Calculated properties

Task: estimate the HSE result for Ti4Ni4In2SbAs in I-4.
Answer: formation energy from the elements -0.58 eV per atom

Q: What does r²SCAN give for TiWPtAl3 in Amm2, #38?
A: The formation energy from the elements is -0.52 eV per atom.

Task: estimate the r²SCAN result for Be4Te3O in P-43m, #215.
Answer: formation energy from the elements -0.66 eV per atom

Q: What does GGA-PBEsol give for YRhCuZn in F-43m?
A: The formation energy from the elements is -0.33 eV per atom.

Task: estimate the GGA-PBEsol result for Sc4Ga2N in I4/mmm, #139.
Answer: formation energy from the elements -0.96 eV per atom

Q: What does PET-OMat-S (machine-learned potential) give for In6BiPt3 in Cm?
A: The formation energy from the elements is -0.28 eV per atom.

Q: What does r²SCAN give for PtMnTe4 in P2/m, #10 (remark: not the ground state; doubtful: it includes the strain energy of another functional's geometry)?
A: The formation energy from the elements is -0.39 eV per atom.

Q: What does HSE give for V2In in I4/mmm, #139 (remark: doubtful: it includes the strain energy of another functional's geometry)?
A: The formation energy from the elements is -0.05 eV per atom.

Q: What does DFT-LDA give for InSnS3 in P-31m?
A: The formation energy from the elements is -0.45 eV per atom.

Task: estimate the GGA-PBEsol result for SrCa3Pt in Pm-3m.
Answer: formation energy from the elements -0.42 eV per atom

Q: What does DFT-LDA give for WMoIrAl in Pmmm?
A: The formation energy from the elements is -0.27 eV per atom.

Task: estimate the r2SCAN+D3(BJ) result for Sc3Al2GaN6 in P3m1, #156.
Answer: formation energy from the elements -1.55 eV per atom

Task: estimate the WC result for CuGa3Bi2Te2 in P-4m2, #115 (remark: doubtful: it includes the strain energy of another functional's geometry).
Answer: formation energy from the elements -0.04 eV per atom

Task: estimate the N12 result for Ta2GeB in P63/mmc.
Answer: formation energy from the elements -0.69 eV per atom

Q: What does GGA-PBEsol give for TiNb2Au9 in P-3m1, #164?
A: The formation energy from the elements is 0.09 eV per atom.

Task: estimate the GGA-PBEsol result for K3O4Cl in I4/mmm.
Answer: formation energy from the elements -1.09 eV per atom

Q: What does HSE give for BaCuSi in P-6m2, #187?
A: The formation energy from the elements is -0.26 eV per atom.

Task: estimate the MS-B86bl result for LaScRu in P4/nmm, #129.
Answer: formation energy from the elements -0.30 eV per atom

Task: estimate the r2SCAN+rVV10 result for Ca8SnGeP2 in I4/mmm, #139 (remark: doubtful: it includes the strain energy of another functional's geometry).
Answer: formation energy from the elements -0.88 eV per atom

Task: estimate the GGA-PBEsol result for ScV2N in Cmmm, #65.
Answer: formation energy from the elements -0.82 eV per atom

Task: estimate the DFT-LDA result for BaAg2Ge3 in P6/mmm, #191.
Answer: formation energy from the elements -0.24 eV per atom

Task: estimate the PET-OMAD-S (machine-learned potential) result for Pd4Ag4AlGa in Cmmm, #65.
Answer: formation energy from the elements -0.43 eV per atom

Task: estimate the r²SCAN result for CaAuAl4Ge2 in R-3m, #166.
Answer: formation energy from the elements -0.49 eV per atom

Q: What does r²SCAN give for Cs2SrZn2Se3S in Cm?
A: The formation energy from the elements is -1.42 eV per atom.

Q: What does PET-OMat-S (machine-learned potential) give for ZrAuZnSn in Pmmm, #47?
A: The formation energy from the elements is -0.42 eV per atom.

Task: estimate the rVV10 result for InS3 in P1, #1.
Answer: formation energy from the elements -0.38 eV per atom

Q: What does PET-MAD-S 1.6 (machine-learned potential) give for K3NaN4Cl2 in Cm, #8?
A: The formation energy from the elements is -0.99 eV per atom.

Q: What does r²SCAN give for NbInSn in Cmcm, #63?
A: The formation energy from the elements is -0.02 eV per atom.

Task: estimate the r²SCAN result for Ca2ZnO2ClBr in I4mm, #107.
Answer: formation energy from the elements -2.44 eV per atom

Q: What does GGA-PBEsol give for TiNbW2N4 in Pmm2?
A: The formation energy from the elements is -0.98 eV per atom.

Task: estimate the GGA-PBEsol result for TiNi in Pnma, #62.
Answer: formation energy from the elements -0.42 eV per atom
Measurements on TiNi (B2, Pm-3m) find a formation enthalpy of -68 kJ/mol.

Task: estimate the HSE result for Sr2In2O5 in P4/mmm, #123.
Answer: formation energy from the elements -2.04 eV per atom